DFT-r2SCAN gives CuInPb2 (I4/mcm) a theoretical density of 10.06 g/cm³, an energy relative to competing phases of 73 meV atom⁻¹, a cohesive energy of the solid of 2.94 eV atom⁻¹ and a DOS(EF) of 0.45 per eV per atom.
r2SCAN+U gives La2MgNiO6 (R-3) a V/N of 11.4 A^3/atom.
DFT-r2SCAN predicts that the (101) AgIn8Ga7Al16O48 surface (P1) has a surface energy of 0.55 J/m².
DFT-r2SCAN predicts that NH4Cd2F5 (Pnma) has a compression modulus of 62 GPa.
DFT-r2SCAN gives ScZr4N (C2/c) (no spin) a theoretical VBM–CBM gap of 0.00 eV.
r2SCAN+U predicts that Y2HgMn4Te4O24 (P1) has a compression modulus of 122 GPa.
r2SCAN+rVV10 gives CsHf6Te2Se2 (P-4m2) a theoretical VBM–CBM gap of 0.00 eV.
r2SCAN+rVV10 predicts that Ag3TaF8 (P1) has a ΔHf of -2.41 eV atom⁻¹.
DFT-r2SCAN gives the (0001) Ta6Au2C3 surface (R-3m) a H2O adsorption energy ΔE_ads in the molecular state from r2SCAN of -0.30 eV.
DFT-r2SCAN predicts that LiYGe (F-43m) has a compression modulus of 51 GPa.
DFT-r2SCAN predicts that Mg3Pt17Ga4 (P422) has a G-modulus of 73 GPa and an E of 197 GPa.
r2SCAN+rVV10 predicts that the (001) Sb11S18 surface (P1) has a surface energy of 0.31 J/m².
DFT-r2SCAN gives the (100) Sr3Zr2O6 surface (Cmc2_1) (remark: may be polar) a surface energy of 0.75 J/m².
DFT-HSE06 gives LuV6S8 (P2/c) a theoretical VBM–CBM gap of 0.82 eV.
DFT-r2SCAN gives YHfN2 (I4_1/amd) a G-modulus of 161 GPa and an E of 389 GPa.
DFT-r2SCAN predicts that KNi10Ge5 (P4/m) has a V/N of 14.6 A^3/atom.